First-principles data

An O atom (bonded to 1 In, 1 Ga and 1 Zn; 2.79 Å from the defect) at an O vacancy holding one H (charge +1; as H on metal; the missing O was bonded to 1 In, 1 Ga and 2 Zn; nearest metals Zn at 1.7 Å, Zn at 1.8 Å, Ga at 2.1 Å, In at 3.0 Å and Zn at 3.2 Å) in amorphous InGaZnO4 (cooled at 3 K/ps) was studied in r2SCAN (remark: such values missed their lab check; a learned potential made the glass; includes a lasting rearrangement of the glass; the sign means little, as η is near 1), where its NQCC C_Q for ¹⁷O equals 5.38 MHz and its asymmetry parameter η of the electric field gradient tensor equals 0.99.